We ran r2SCAN on Cu2ZnGeSe2S2 (Fmm2) and found that its energy above the convex hull is 16 meV per atom, its cohesive energy is 3.50 eV atom⁻¹ and its mass per unit volume is 5.04 g/cm³. When interstitial La diffusion in wurtzite aluminum nitride (triply positive) is calculated with HSE06 (remark: In r2SCAN a form with the displaced host atom further from the guest, or the host further rearranged, lies up to 1.0 eV below the lowest compact form; r2SCAN's value in the smaller cell, where this and the later corrections are taken, differs from the larger cell's by 0.29 eV; this method missed its lab check), the hopping barrier within the (0 0 1) plane is 1.62 eV. We ran PBE0 on a H interstitial defect next to a Zn-site vacancy in IGZO (InGaZnO4) (P2/m) (an ordered alloy) and found that its pairing energy (V_Zn^{2-} + H_i^{+} → (V_Zn–H_i)^{-}, positive means attraction) is 2.33 eV. We ran r2SCAN on a neutral Y-site vacancy in yttrium pyrosilicate (Y2Si2O7) (P21/m) (Y-rich) and found that its formation energy E_f is 16.42 eV. We ran r2SCAN on the (10-12) surface of BaPt2O6 (P-31m) (ending in O over Pt) and found that its mean in-plane tensile surface stress is 0.3 N/m. When an O-site vacancy in C3H12NNaO8P2 (P-1) (site 2i at 0.4 0.34 0.58) is calculated with DD-RSH-CAM, the E(0/2-) - E_VBM is 7.40 eV and the E_CBM - E(0/2-) is 1.96 eV. When BaSrPd2P2 (10-12) (P-3m1) (P termination above Pd) is calculated with r2SCAN, the mean in-plane tensile surface stress is 0.4 N/m. When Mg2ZnSeS2 (110) (Cmc21) (MgZnSeS termination above Mg2S2) is calculated with r2SCAN, the surface energy is 0.50 J/m2. We ran HSE06 on AgIn2SbTe2 (112) (I-4m2) (InTe termination above AgSb, from the bulk band edges) and found that its VBM depth below vacuum is 5.09 eV. When substitutional Cl on the Se site in BaB2Se6 (Cmce) (site 16g at 0.21 0.19 0.59, in the growth that favours it most) is calculated with r2SCAN with HSE06 band edges, the energy of formation for net charge +1 with the electron chemical potential at the VBM is 0.85 eV, the energy of formation for net charge 0 with the electron chemical potential at the VBM is 1.76 eV and the energy of formation for net charge -1 with the electron chemical potential at the VBM is 2.80 eV. When Ag2PdF4 (213) (I4/mmm) (F (out of AgF2) termination above AgF (out of AgF2) and Pd, from the bulk band edges) is calculated with r2SCAN, the VBM depth below vacuum is 6.64 eV. We ran r2SCAN on the (100) surface of V3Sn (Pm-3n) (ending in half a plane of V over V2Sn) and found that its E_vac − E_F is 4.02 eV.